Simulation summary

| formula | symmetry | case | theory | E_surf [J m-2] |
|---|---|---|---|---|
| lanthanum actinium aluminum oxide LaAcAl2O6 | Fm-3m, No. 225 | (110) face | DFT-r2SCAN | 1.6 |